DFT results

ScTiCr4 [I-4m2]
functional: r²SCAN + spin-orbit coupling
orbital moments (spins along c, Cr): -0.016 μB
orbital moments (spins along a, Cr): -0.015 μB

Y2Co2Cu [C2/c]
functional: r²SCAN + spin-orbit coupling
orbital moments (spins along [0.32 0 1], Y): -0.005 μB
orbital moments (spins along [0.32 0 1], Co): 0.073 μB

V2MnRh9 [P4/mmm]
functional: r²SCAN + spin-orbit coupling
orbital moments (spins along c, Mn): 0.019 μB
orbital moments (spins along a, Mn): 0.020 μB

HfMnNi6 [P6_3/mmc]
functional: r²SCAN + spin-orbit coupling
orbital moments (spins along c, Mn): 0.016 μB
orbital moments (spins along a, Hf): -0.010 μB
orbital moments (spins along a, Mn): 0.016 μB

CaMn2F6 [P42/mnm]
functional: r²SCAN + spin-orbit coupling
orbital moments (spins along c, Mn): 0.002 μB
orbital moments (spins along a, Mn): 0.002 μB

tokyoite (Ba2MnV2O8(OH))
functional: r²SCAN + spin-orbit coupling
orbital moments (spins along [1 0 0.24], Mn): -0.016 μB
orbital moments (spins along b, Mn): -0.011 μB

LiMnAs [P4/nmm]
functional: r²SCAN + spin-orbit coupling
orbital moments (spins along c, Mn): 0.016 μB
orbital moments (spins along a, Mn): 0.013 μB

NaBiMnCl6 [P-31c]
functional: r²SCAN + spin-orbit coupling
orbital moments (spins along c, Mn): 0.005 μB
orbital moments (spins along [1 −1 0], Mn): 0.005 μB

Rh3PdPt12 [P4/mmm]
functional: r²SCAN + spin-orbit coupling
orbital moments (spins along c, Pd): -0.013 μB
orbital moments (spins along [110], Pd): -0.025 μB

NiPd4Au3 [I4/mmm]
functional: r²SCAN + spin-orbit coupling
orbital moments (spins along [0 1 0.14], Ni): 0.080 μB
orbital moments (spins along [0 1 0.14], Pd): 0.010 μB
orbital moments (spins along a, Ni): 0.078 μB

MnP2S6 [C2/c]
functional: r²SCAN + spin-orbit coupling
orbital moments (spins along [−0.71 0 1], Mn): 0.005 μB
orbital moments (spins along b, Mn): 0.005 μB

Fe3Pt4Cu2 [C2/m]
functional: r²SCAN + spin-orbit coupling
orbital moments (spins along [1 0 0.27], Cu): -0.001 μB
orbital moments (spins along b, Cu): -0.003 μB